According to GGA-PBEsol, Be2CdZnTe4 (I-4) has an atomic volume of 26.0 A^3/atom.
At the LAK level, zincblende beryllium selenide shows an atomic volume of 17.6 A^3/atom.
At the r²SCAN level, CsK3AuCl3 (Pm-3m) shows an atomic volume of 36.4 A^3/atom.
According to r²SCAN, Al₅N₂P₃ (No. 160) ([11-20] axis strained uniaxially by -0.8%) has an atomic volume of 16.1 A^3/atom.
According to r²SCAN, ordered Mn₂In₀.₅Al₀.₅ (No. 65) has an atomic volume of 12.6 A^3/atom.
At the rSCAN level, LiYAuGa (No. 216) shows an atomic volume of 19.6 A^3/atom.
At the AM05 level, MgZn₂Se₃ (No. 157) shows an atomic volume of 23.8 A^3/atom.
According to r²SCAN, Pb₃Sn₂S₄Se (No. 160) has an atomic volume of 26.4 A^3/atom.
According to PET-OMat-S (machine-learned potential), ordered Sn₀.₃₇₅Ge₀.₃₇₅Si₀.₂₅ (No. 25) has an atomic volume of 27.4 A^3/atom.
According to PET-OMat-S (machine-learned potential), BaZn₃Ga (No. 107) has an atomic volume of 22.8 A^3/atom.
At the r2SCAN50 level, MgZn₂As₂ (No. 164) shows an atomic volume of 18.7 A^3/atom.
According to MS-B86bl, AgPt (No. 123) ((1+1) SL) has an atomic volume of 15.9 A^3/atom.